{"compound": "HfTaFe₄", "space_group": "F4̄3m", "system": "Nb_Ta defect, 12.5% Nb substitution", "method": "PBEsol+DMFT", "maximum PM-phase persistent d-shell moment [μ_B]": 0.867, "max. d-shell μ_inst [μ_B]": 2.008}
{"compound": "MnCoNi₂(100) slab", "space_group": "I4/mmm", "system": "6.9 Å thin film", "method": "PBEsol+DMFT", "maximum PM-phase persistent d-shell moment [μ_B]": 3.877, "max. d-shell μ_inst [μ_B]": 3.969}